[GGA-PBEsol] Sc2In2AlN5 in Imm2, No. 44: lowest optical phonon at the zone centre (negative if imaginary) = -164.2 cm⁻¹
[PBE+D3(BJ)] WNbO4 in P-6m2, Sb substituting for Nb, 1 in 4 (remark: doubtful): substitution energy = 6.30 eV
[GGA-PBEsol] Ga2AlInO6 in R3, No. 146: density = 6.229 g/cm³, mean distance to the nearest neighbour = 1.931 Å, lattice constant a = 5.065 Å, lattice constant c = 13.58 Å, mean distance from Al to its 6 nearest neighbours = 1.932 Å, mean distance from In to its 6 nearest neighbours = 2.179 Å
[r²SCAN+D4] thorite (thorium silicate), neutral Th-site vacancy, relative to the pure elements, supercell of 36 atoms: formation energy = 20.39 eV
[GGA-PBEsol] tetragonal rutile tin dioxide, N substituting for O, 1/16 substitution: net spin moment of the cell = 1 μB, largest spin moment on one atom = 0.679 μB
[r²SCAN] ZrTiSi2 in Pmn21, No. 31, (0 1 0) facet, thickness t = 20.3 Å: work function = 2.53 eV
[GLLB-SC] WSeTe in Pnnm, No. 58, nanosheet, number of layers: 2 (remark: doubtful): electron effective mass = 0.53 electron masses
[PET-OMAD-S (machine-learned potential)] InGa2AlSbAs3 in Cm, No. 8: shear modulus (Hill average) = 30.47 GPa, Young's modulus (Hill average) = 77.64 GPa, highest zone-centre vibration of the computed cell = 338.6 cm⁻¹, energy of mixing from InGa2AlSb4 and InGa2AlAs4 in the Cm structure = 1.579 meV/atom, Poisson's ratio (Hill average) = 0.274, Vickers hardness (empirical estimate) = 4.600 GPa
[WC] fluorite-type CoSi2 in Fm-3m, (111) surface, 15.3 Å film (remark: doubtful: it includes the strain energy of another functional's geometry): surface energy = 1.65 J/m²
[r²SCAN+rVV10] ZrNI (zirconium nitride iodide) in R-3m, No. 166: hole mass (harmonic mean over directions) = 0.676 m_e
[GGA-PBE] SiGe in Pmma, No. 51, (1 0 0) facet, H-terminated 4.0 Å slab: calculated smallest direct gap = 2.161 eV
[GW (G₀W₀@PBE)] NaLiH2 in P4/mmm, No. 123: calculated band gap = 5.77 eV